First-principles data

r2SCAN meta-GGA predicts that TaPd8Au2 [C2/m] has an average Ta Bader charge of 1.71 e, an average Pd Bader charge of -0.17 e and an average Au Bader charge of -0.17 e.

r2SCAN meta-GGA predicts that Sn2Sc5Si2 [Cmce, No. 64] has an average Sc Bader charge of 1.47 e, an average Sn Bader charge of -1.71 e and an average Si Bader charge of -1.97 e.